Simulation summary

Within transition-state theory on optB88-vdW//r2SCAN+rVV10, the reaction [C7H5O2]* + Hf(NMe2)4 → NMe2* + [C7H5O2]Hf(NMe2)3* (Hf(NMe2)4 = tetrakis(dimethylamido)hafnium) at a full inhibitor layer of benzoic acid (bound by PhCOOH → C7H5O2* + ½ H2; 2.0 per nm²) on bare W(110) (1.48 nm² cell, gas at 10 Pa) (remark: not checked against measurements; with estimated vibrations) is found to have a log10 of the net rate per site in s⁻¹ at 150 °C, ignoring competing reactions of -24.0, a log10 of the net rate per site in s⁻¹ at 250 °C, ignoring competing reactions of -20.8 and a log10 of the net rate per site in s⁻¹ at 350 °C, ignoring competing reactions of -18.5.
Within transition-state theory on optB88-vdW//r2SCAN+rVV10, the reaction [C6H6N]* + Ru(chd)(CO)3 → [C6H6N]Ru(chd)(CO)2* + CO (Ru(chd)(CO)3 = tricarbonyl(1,3-cyclohexadiene)ruthenium) at a full inhibitor layer of aniline (bound by aniline → C6H6N* + ½ H2; 4.5 per nm²), less one molecule per cell, on bare TiN(100) (1.78 nm² cell, gas at 10 Pa) (remark: not checked against measurements; a spectator ligand has slipped on or left its metal; an unconfirmed saddle; the separated products may be too high; with estimated vibrations) is found to have a log10 of the net rate per site in s⁻¹ at 150 °C, ignoring competing reactions of -20.3, a log10 of the net rate per site in s⁻¹ at 250 °C, ignoring competing reactions of -16.8 and a log10 of the net rate per site in s⁻¹ at 350 °C, ignoring competing reactions of -14.4.
The reaction Ru(tmm)(CO)3 → Ru(tmm)(CO)2* + CO* (Ru(tmm)(CO)3 = tricarbonyl(trimethylenemethane)ruthenium) at a full inhibitor layer of p-toluidine (bound by toluidine → C7H8N* + ½ H2; 1.9 per nm²) on clean Ru(0001) surface (at a gas pressure of 10 Pa, in a 1.57 nm² simulation cell) was studied in transition-state theory on optB88-vdW//r2SCAN+rVV10 (remark: not checked against measurements; from a constrained structure, not a true saddle; the inhibitors move aside, over an unknown barrier; the top may be a constrained point on the way into the layer; with estimated vibrations), where its log10 of the net rate per site in s⁻¹ at 150 °C, ignoring competing reactions equals -6.3, its log10 of the net rate per site in s⁻¹ at 250 °C, ignoring competing reactions equals -5.4 and its log10 of the net rate per site in s⁻¹ at 350 °C, ignoring competing reactions equals -4.8.
Within transition-state theory on rev-vdW-DF2//r2SCAN+rVV10, the reaction O-H* + HfCl4 → O-HfCl3* + HCl on aminated monoclinic HfO2(001), with 3.8 bridging NH2 and 3.8 bridging OH per nm² (1.06 nm² cell, gas at 10 Pa) (remark: this method missed its lab check on sticking probabilities; the slab has a lower form) is found to have a log10 of the net rate per site in s⁻¹ at 150 °C, ignoring competing reactions of 0.9, a log10 of the net rate per site in s⁻¹ at 250 °C, ignoring competing reactions of 3.1, a log10 of the net rate per site in s⁻¹ at 350 °C, ignoring competing reactions of 4.0 and a log10 of the net rate per site in s⁻¹ at 450 °C, ignoring competing reactions of 4.0.
Within transition-state theory on optB88-vdW//r2SCAN+rVV10, the reaction O-H* + HfCl4 → O-HfCl3* + HCl at a full inhibitor layer of (dimethylamino)trimethylsilane (bound by SiMe3(NMe2) → SiC3H9* + C2H6N*; 0.7 per nm²) on dried non-crystalline SiO₂ featuring exposed, strained Si sites and free OH groups at an areal density of 1.4 nm⁻² (at a gas pressure of 10 Pa, in a 1.45 nm² simulation cell) (remark: not checked against measurements; one patch of a glass that a learned potential made; the slab has a lower form; with estimated vibrations) is found to have a log10 of the net rate per site in s⁻¹ at 150 °C, ignoring competing reactions of 4.1, a log10 of the net rate per site in s⁻¹ at 250 °C, ignoring competing reactions of 3.9 and a log10 of the net rate per site in s⁻¹ at 350 °C, ignoring competing reactions of 3.4.
Within transition-state theory on optB88-vdW//r2SCAN+rVV10, the reaction Hf(NMe2)4 → Hf(NMe2)3* + NMe2* (Hf(NMe2)4 = tetrakis(dimethylamido)hafnium) at a full inhibitor layer of aniline (bound by aniline → C6H6N* + ½ H2; 3.9 per nm²) on clean Cu(100) surface (at a gas pressure of 10 Pa, in a 1.01 nm² simulation cell) (remark: not checked against measurements; a higher saddle may lie on the way; a lower path may exist; an unconfirmed saddle; the inhibitors move aside, over an unknown barrier; the product can fall back, so it assumes a further step that takes 1 s; with estimated vibrations) is found to have a log10 of the net rate per site in s⁻¹ at 150 °C, ignoring competing reactions of -29.1, a log10 of the net rate per site in s⁻¹ at 250 °C, ignoring competing reactions of -26.3 and a log10 of the net rate per site in s⁻¹ at 350 °C, ignoring competing reactions of -25.0.